Computed values

CoFeF6 [P-1] was studied in r²SCAN+U, where its electron effective mass m_n* (density of states) equals 11 m_0, its effective density of states at the conduction band edge at 300 K equals 9.6e+20 cm⁻³, its ΔE to next CB (same spin) equals 0.17 eV, its separation between the spin-up and spin-down conduction band minima equals 1.48 eV, its effective hole mass equals 7.9 m_0 and its density of states effective mass of holes equals 8.8 m_0.
FeBaP₂O₇ [No. 14] was studied in r²SCAN+U, where its electron effective mass m_n* (density of states) equals 25 m_0, its effective density of states at the conduction band edge at 300 K equals 3.2e+21 cm⁻³, its ΔE to next CB (same spin) equals 0.00 eV, its density of states effective mass of holes equals 27 m_0, its effective DOS N_v (T = 300 K) equals 3.6e+21 cm⁻³ and its splitting between the top valence band and the next same-spin band equals 0.00 eV.
Within r²SCAN+U, Li₂MnVP₂O₁₀H₂ [No. 2] is found to have an electron effective mass m_n* (density of states) of 19 m_0, an effective density of states at the conduction band edge at 300 K of 2.1e+21 cm⁻³, a ΔE to next CB (same spin) of 0.45 eV, an effective hole mass of 23 m_0, a density of states effective mass of holes of 17 m_0 and an effective DOS N_v (T = 300 K) of 1.7e+21 cm⁻³.
barium metaniobate [No. 12] was studied in DFT (r2SCAN), where its electron effective mass m_n* (density of states) equals 1.8 m_0, its effective density of states at the conduction band edge at 300 K equals 6.2e+19 cm⁻³, its gap to the next-higher conduction band equals 0.49 eV, its effective hole mass equals 1.9 m_0, its density of states effective mass of holes equals 4.5 m_0 and its effective DOS N_v (T = 300 K) equals 2.4e+20 cm⁻³.
Within r²SCAN+rVV10, HgKSbS₃ [No. 15] is found to have an electron effective mass m_n* (density of states) of 0.93 m_0, an effective density of states at the conduction band edge at 300 K of 2.3e+19 cm⁻³, a gap to the next-higher conduction band of 0.39 eV, an effective hole mass of 1.4 m_0, a density of states effective mass of holes of 1.9 m_0 and an effective DOS N_v (T = 300 K) of 6.6e+19 cm⁻³.
Nd4Re2O11 [P42/n] was studied in DFT (r2SCAN), where its electron effective mass m_n* (density of states) equals 13 m_0, its effective density of states at the conduction band edge at 300 K equals 1.2e+21 cm⁻³, its gap to the next-higher conduction band equals 0.00 eV, its effective hole mass equals 13 m_0, its density of states effective mass of holes equals 11 m_0 and its effective DOS N_v (T = 300 K) equals 8.9e+20 cm⁻³.
K₂Ni(CO₃)₂·4H₂O [No. 14] was studied in r²SCAN+U+rVV10, where its electron effective mass m_n* (density of states) equals 15 m_0, its effective density of states at the conduction band edge at 300 K equals 1.5e+21 cm⁻³, its ΔE to next CB (same spin) equals 0.00 eV, its separation between the spin-up and spin-down conduction band minima equals 0.58 eV, its effective hole mass equals 18 m_0 and its density of states effective mass of holes equals 11 m_0.
PdLa₂BaO₅ [No. 127] was studied in DFT (r2SCAN), where its electron effective mass m_n* (density of states) equals 26 m_0, its effective density of states at the conduction band edge at 300 K equals 3.4e+21 cm⁻³, its gap to the next-higher conduction band equals 0.00 eV, its effective hole mass equals 3.3 m_0, its density of states effective mass of holes equals 6.8 m_0 and its effective DOS N_v (T = 300 K) equals 4.4e+20 cm⁻³.
Within r²SCAN+U+rVV10, VHfCl₆ [No. 163] is found to have an electron effective mass m_n* (density of states) of 8.0 m_0, an effective density of states at the conduction band edge at 300 K of 5.6e+20 cm⁻³, a ΔE to next CB (same spin) of 0.00 eV, an effective hole mass of 35 m_0, a density of states effective mass of holes of 25 m_0 and an effective DOS N_v (T = 300 K) of 3.1e+21 cm⁻³.
Zn₄RbP₃ [No. 123] was studied in DFT (r2SCAN), where its electron effective mass m_n* (density of states) equals 0.63 m_0, its effective density of states at the conduction band edge at 300 K equals 1.2e+19 cm⁻³, its gap to the next-higher conduction band equals 1.17 eV, its effective hole mass equals 0.66 m_0, its density of states effective mass of holes equals 2.5 m_0 and its effective DOS N_v (T = 300 K) equals 1e+20 cm⁻³.
Within DFT (r2SCAN), CdAs [No. 61] is found to have an electron effective mass m_n* (density of states) of 0.94 m_0, an effective density of states at the conduction band edge at 300 K of 2.3e+19 cm⁻³, a gap to the next-higher conduction band of 0.47 eV, an effective hole mass of 0.36 m_0, a density of states effective mass of holes of 0.81 m_0 and an effective DOS N_v (T = 300 K) of 1.8e+19 cm⁻³.
Cs3Fe2S4 [Pnma] was studied in r²SCAN+rVV10, where its electron effective mass m_n* (density of states) equals 17 m_0, its effective density of states at the conduction band edge at 300 K equals 1.8e+21 cm⁻³, its ΔE to next CB (same spin) equals 0.00 eV, its effective hole mass equals 21 m_0, its density of states effective mass of holes equals 13 m_0 and its effective DOS N_v (T = 300 K) equals 1.2e+21 cm⁻³.
RbSr2Ta3O10 [P4/mmm] was studied in DFT (r2SCAN), where its electron effective mass m_n* (density of states) equals 0.88 m_0, its effective density of states at the conduction band edge at 300 K equals 2.1e+19 cm⁻³, its gap to the next-higher conduction band equals 0.70 eV, its effective hole mass equals 3.5 m_0, its density of states effective mass of holes equals 8.9 m_0 and its effective DOS N_v (T = 300 K) equals 6.6e+20 cm⁻³.
Within r²SCAN+rVV10, ZnSr₂Se₃ [No. 62] is found to have an electron effective mass m_n* (density of states) of 0.61 m_0, an effective density of states at the conduction band edge at 300 K of 1.2e+19 cm⁻³, a gap to the next-higher conduction band of 0.00 eV, an effective hole mass of 1.1 m_0, a density of states effective mass of holes of 1.3 m_0 and an effective DOS N_v (T = 300 K) of 3.9e+19 cm⁻³.
GaScK₂F₆ [No. 225] was studied in DFT (r2SCAN), where its electron effective mass m_n* (density of states) equals 4.7 m_0, its effective density of states at the conduction band edge at 300 K equals 2.6e+20 cm⁻³, its gap to the next-higher conduction band equals 0.16 eV, its effective hole mass equals 1.4 m_0, its density of states effective mass of holes equals 3.2 m_0 and its effective DOS N_v (T = 300 K) equals 1.4e+20 cm⁻³.
iridium(IV) fluoride [No. 19] was studied in DFT (r2SCAN), where its electron effective mass m_n* (density of states) equals 5.9 m_0, its effective density of states at the conduction band edge at 300 K equals 3.6e+20 cm⁻³, its ΔE to next CB (same spin) equals 0.00 eV, its separation between the spin-up and spin-down conduction band minima equals 1.30 eV, its effective hole mass equals 16 m_0 and its density of states effective mass of holes equals 15 m_0.
KZnGaBr4 [P21/m] was studied in r²SCAN+rVV10, where its electron effective mass m_n* (density of states) equals 1.7 m_0, its effective density of states at the conduction band edge at 300 K equals 5.3e+19 cm⁻³, its gap to the next-higher conduction band equals 0.17 eV, its effective hole mass equals 1.7 m_0, its density of states effective mass of holes equals 2.4 m_0 and its effective DOS N_v (T = 300 K) equals 9.2e+19 cm⁻³.
Within DFT (r2SCAN), RhBa₂KH₈ [No. 164] is found to have an electron effective mass m_n* (density of states) of 4.0 m_0, an effective density of states at the conduction band edge at 300 K of 2e+20 cm⁻³, a gap to the next-higher conduction band of 1.01 eV, an effective hole mass of 0.60 m_0, a density of states effective mass of holes of 0.57 m_0 and an effective DOS N_v (T = 300 K) of 1.1e+19 cm⁻³.
C8H6F3N5O2 [P-1] was studied in r²SCAN+rVV10, where its electron effective mass m_n* (density of states) equals 7.7 m_0, its effective density of states at the conduction band edge at 300 K equals 5.3e+20 cm⁻³, its gap to the next-higher conduction band equals 0.11 eV, its effective hole mass equals 6.1 m_0, its density of states effective mass of holes equals 5.7 m_0 and its effective DOS N_v (T = 300 K) equals 3.4e+20 cm⁻³.
lithium aluminum tetrabromide [No. 112] was studied in r²SCAN+rVV10, where its electron effective mass m_n* (density of states) equals 0.41 m_0, its effective density of states at the conduction band edge at 300 K equals 6.6e+18 cm⁻³, its gap to the next-higher conduction band equals 0.74 eV, its effective hole mass equals 2.8 m_0, its density of states effective mass of holes equals 2.5 m_0 and its effective DOS N_v (T = 300 K) equals 1e+20 cm⁻³.
HoPbCsBr₆ [No. 149] was studied in r²SCAN+rVV10, where its electron effective mass m_n* (density of states) equals 2.1 m_0, its effective density of states at the conduction band edge at 300 K equals 7.6e+19 cm⁻³, its gap to the next-higher conduction band equals 0.15 eV, its effective hole mass equals 5.4 m_0, its density of states effective mass of holes equals 5.7 m_0 and its effective DOS N_v (T = 300 K) equals 3.4e+20 cm⁻³.
Ag7TaS6 [Cm] was studied in DFT (r2SCAN), where its electron effective mass m_n* (density of states) equals 0.30 m_0, its effective density of states at the conduction band edge at 300 K equals 4.2e+18 cm⁻³, its gap to the next-higher conduction band equals 0.65 eV, its effective hole mass equals 1.0 m_0, its density of states effective mass of holes equals 2.7 m_0 and its effective DOS N_v (T = 300 K) equals 1.1e+20 cm⁻³.
Within r²SCAN+rVV10, ordered Rb₀.₅Li₀.₅GaBr₄ [No. 148] is found to have an electron effective mass m_n* (density of states) of 0.51 m_0, an effective density of states at the conduction band edge at 300 K of 9.1e+18 cm⁻³, a gap to the next-higher conduction band of 0.37 eV, an effective hole mass of 5.7 m_0, a density of states effective mass of holes of 13 m_0 and an effective DOS N_v (T = 300 K) of 1.2e+21 cm⁻³.
Within r²SCAN+rVV10, AuCuCs₂I₆ [No. 139] is found to have an electron effective mass m_n* (density of states) of 2.1 m_0, an effective density of states at the conduction band edge at 300 K of 7.8e+19 cm⁻³, a gap to the next-higher conduction band of 1.94 eV, an effective hole mass of 0.36 m_0, a density of states effective mass of holes of 1.5 m_0 and an effective DOS N_v (T = 300 K) of 4.4e+19 cm⁻³.